Calculated properties

Task: estimate the rVV10 result for C2H7N3O2 (space group P-1, triclinic) ((010) biaxial strain, ε = -2.4%).
Answer: strain energy 1.005 meV atom⁻¹ and ⟨σ_∥⟩ (tension positive) -0.922 GPa

Q: What does r2SCAN+D4 give for beta-tin Si (space group I4_1/amd, tetragonal)?
A: The reflectance at 589 nm is 64.25 %, the refractive index at a wavelength of 589 nm is 3.612, the refractive index at a wavelength of 193 nm is 0.526 and the optical extinction coefficient at a wavelength of 193 nm is 2.926.
In experiments on Si (diamond, Fd-3m), the refractive index is 3.44 (at 2500 nm).

Task: estimate the PBEsol result for ZnO (space group R3m, rhombohedral) ((10-10) biaxial strain, ε = -1%).
Answer: m_h* (harmonic average over directions) 0.397 mₑ, strain energy 1.483 meV atom⁻¹ and ⟨σ_∥⟩ (tension positive) -1.849 GPa
When unstrained ZnO (P63mc) is measured, the hole mass is 0.59 m_e (overall value).

Q: What does AM05 give for V3Te (space group I-42m, tetragonal)?
A: The D(E) averaged from about 0.4 eV below to about 0.4 eV above E_F is 1.065 states/eV per atom.